Simulation summary

With HSE, we obtain for Ni7Cu3 (100) (C2/m) (12.3 Å film) a theoretical Eg of 0.00 eV.

With r²SCAN, we obtain for AuTe2Cl (010) (Cm) (6.0 Å film) a mean NN distance of 2.562 Å, a slab thickness d between the centres of the outermost atoms of 6.224 Å and a min. internuclear distance of 2.315 Å.

With r²SCAN, we obtain for MoPt3 (P63/mmc) a bulk modulus B of 285 GPa.

With r²SCAN, we obtain for the (101) surface of ZrCr2Al4 (I4/mmm) (11.8 Å film) a work function of 4.56 eV.